First-principles data

Formula & Functional & Remark & k$_{min}$(300 K) in the Cahill-Pohl model [W/mK] & High-temperature amorphous limit of thermal conductivity (Cahill–Pohl) [W/mK] & Longitudinal sound speed c$_{L}$ [km s⁻¹] & Transverse sound velocity v$_{t}$ [km s⁻¹] \\
\hline
a-Ge$_{13}$As$_{31}$Se$_{56}$ & r2SCAN+rVV10 & a learned potential made the glass; its conductivities tend to be high & 0.27 & 0.27 & 2.24 & 1.21 \\